DFT-HSE06 gives C substituting for O in ferroelectric orthorhombic hafnium oxide (O site surrounded by 4 Hf atoms averaging 2.18 Å away, m_tot(q = +2) = 0 μB, m_tot(q = +1) = 1 μB, q = +1 not in its ground-state configuration) (remark: it has rearranged away from the named sites; such values missed their lab check) a Franck–Condon shift d_FC in charge state +2, from the geometry of charge state +1 of 1.18 eV, a Huang-Rhys parameter for charge state +2, from the relaxed geometry of charge state +1 of 40, an energy of the effective phonon mode at charge +2, 1D configuration coordinate for the +2/+1 transition of 25 meV, a Franck–Condon shift d_FC in charge state +1, from the geometry of charge state +2 of 1.10 eV, a Huang-Rhys parameter for charge state +1, from the relaxed geometry of charge state +2 of 36 and an energy of the effective phonon mode at charge +1, 1D configuration coordinate for the +2/+1 transition of 25 meV.
DFT-r2SCAN gives the Al–F complex (Al_Ga–F_i) in IGZO (InGaZnO4) (space group P2/m, no. 10) (no cation disorder, net spin moment per supercell 1 μB in charge state 0 and 0 μB in charge state -1) (remark: from an extrapolated curve; such values missed their lab check) a Franck–Condon shift d_FC in charge state 0, from the geometry of charge state -1 of 0.42 eV and a Huang-Rhys parameter for charge state 0, from the relaxed geometry of charge state -1 of 10.
HISS gives the Al–P complex (Al_Ga–P_N) in gallium nitride (GaN) (M_tot = 1 μ_B at q = +1, M_tot = 0 μ_B at q = 0) (remark: the pair isn't bound at some charges; from an extrapolated curve; such values missed their lab check) a Franck–Condon shift d_FC in charge state +1, from the geometry of charge state 0 of 0.49 eV and a Huang-Rhys parameter for charge state +1, from the relaxed geometry of charge state 0 of 11.
DFT-r2SCAN predicts that interstitial O in beta-Ga2O3 (space group C2/m) (net spin 0 μB at charge 0 and 1 μB at charge -1, in a metastable form at charge 0) (remark: one charge is never the lowest (negative U); from an extrapolated curve; such values missed their lab check) has a Franck–Condon shift d_FC in charge state -1, from the geometry of charge state 0 of 3.68 eV.
DD-r2SCAN gives Pt on Zn's site in wurtzite ZnO (space group P63mc) (net spin 2 μB at charge +2 and 1 μB at charge +1) (remark: the spin is unsure; such values missed their lab check) a Franck–Condon shift d_FC in charge state +2, from the geometry of charge state +1 of 0.84 eV, a Huang-Rhys parameter for charge state +2, from the relaxed geometry of charge state +1 of 52, an energy of the effective phonon mode at charge +2, 1D configuration coordinate for the +2/+1 transition of 13 meV, a Franck–Condon shift d_FC in charge state +1, from the geometry of charge state +2 of 1.07 eV, a Huang-Rhys parameter for charge state +1, from the relaxed geometry of charge state +2 of 48 and an energy of the effective phonon mode at charge +1, 1D configuration coordinate for the +2/+1 transition of 19 meV.
DD-r2SCAN gives Ni substituting for Sn in rutile tin dioxide (total magnetic moment 0 μB for q = 0 and 1 μB for q = -1, metastable configuration at q = -1) (remark: a lower electronic state was found; such values missed their lab check) a Franck–Condon shift d_FC in charge state 0, from the geometry of charge state -1 of 0.94 eV, a Huang-Rhys parameter for charge state 0, from the relaxed geometry of charge state -1 of 17, an energy of the effective phonon mode at charge 0, 1D configuration coordinate for the 0/-1 transition of 49 meV, a Franck–Condon shift d_FC in charge state -1, from the geometry of charge state 0 of 1.00 eV, a Huang-Rhys parameter for charge state -1, from the relaxed geometry of charge state 0 of 19 and an energy of the effective phonon mode at charge -1, 1D configuration coordinate for the 0/-1 transition of 48 meV.
HISS predicts that Mo on Ti's site in rutile TiO2 (space group P42/mnm) (net spin 0 μB at charge +2 and 1 μB at charge +1) (remark: depends on the cell's size; such values missed their lab check) has a Franck–Condon shift d_FC in charge state +2, from the geometry of charge state +1 of 1.16 eV, a Huang-Rhys parameter for charge state +2, from the relaxed geometry of charge state +1 of 27, an energy of the effective phonon mode at charge +2, 1D configuration coordinate for the +2/+1 transition of 37 meV, a Franck–Condon shift d_FC in charge state +1, from the geometry of charge state +2 of 1.22 eV, a Huang-Rhys parameter for charge state +1, from the relaxed geometry of charge state +2 of 34 and an energy of the effective phonon mode at charge +1, 1D configuration coordinate for the +2/+1 transition of 31 meV.
DFT-r2SCAN predicts that Se substituting for N in aluminum nitride (AlN) (M_tot = 0 μ_B at q = +1, M_tot = 1 μ_B at q = 0) (remark: from an extrapolated curve; such values missed their lab check) has a Franck–Condon shift d_FC in charge state 0, from the geometry of charge state +1 of 1.21 eV and a Huang-Rhys parameter for charge state 0, from the relaxed geometry of charge state +1 of 22.